First-principles data

According to r2SCAN with half a core hole, an O atom (neighbours Ga at 1.83 Å (which has 4 O), Zn at 1.89 Å (4 O), Zn at 2.05 Å (5 O)) in InGaZnO4 with an amorphous structure (defect-free, quenched sample 6, 1 eV broadening, energy scale calibrated to ZnO's measured peak) (remark: such values missed their lab check; a learned potential made the glass) has an onset of the O K-edge absorption (where the cross-section reaches 0.25 Mb) of 532.13 eV, a centroid of the O K-edge absorption (over 528 to 548 eV) of 538.96 eV, a peak energy of the O K-edge absorption (1st of 3 peaks) of 535.1 eV, a peak energy of the O K-edge absorption (2nd of 3 peaks) of 538.0 eV and a peak energy of the O K-edge absorption (3rd of 3 peaks) of 545.4 eV.